Calculated properties

Calculations on Cu solute at the Σ7(21-30)[0001] STGB in hcp Ru (most open Ru substitutional site, solute coverage 1/0.61 nm⁻²) with r²SCAN (remark: this method missed its lab check) yield a solute segregation energy, referenced to a substitutional site in bulk Ru (negative values favour segregation) of -0.58 eV.